Simulation summary

r2SCAN meta-GGA gives rhombohedral ordered ScGa0.25Al0.75 (#166) a real part of the relative permittivity at 633 nm of -2.0 and an ε″(633 nm) of 30.